DFT results

## polar orthorhombic HfO2 (space group Pca21, #29), substitutional F impurity at the O site (FO), charge 0, spin 1/2, on the O site with 3 Hf at a mean 2.10 Å, about C1 symmetry, nucleus: Hf with 7 O at 2.07 to 2.19 Å, 3.3 Å from the atom with the most spin
PBEsol on HSE06 geometries results
remark: hardly checked against measurements for such a metal; this charge is never the stable one; the electron may be partly the host's own; the orbital term is left out, and may be large; the isotropic part lacks core polarization
¹⁷⁷Hf isotropic hyperfine parameter a_iso: -7.05 MHz
axial part (A∥ − A_iso)/2 of the ¹⁷⁷Hf hyperfine tensor: 2.71 MHz